Computed values

bare (101) surface of anatase TiO$_2$, ordered monolayer of the sulfonic acid C10H5F17O3S (R-SO3H → RSO3* + H*, R = 1H,1H,2H,2H-perfluorodecyl, H* on a surface anion), 3.45 molecules/nm², 2 per cell
functional: rev-vdW-DF2
remark: this kind of calculation missed its lab check; such tilts were far too large
avg. tail tilt vs. surface normal: 28 °